| Formula | Symmetry | Case | Theory | Remark | Theoretical band gap E_g [eV] |
|---|---|---|---|---|---|
| PdCo₂RhO₆ | R3 | R3 order with 100% unlike pairs | SOGGA11 | - | 0.00 |
| Ba4Zn2PNAs2 | Pm | -0.5% biaxial strain in the (001) plane | r²SCAN50 | doubtful: the step to a band edge, which was taken from another method's bands, may not hold here | 3.28 |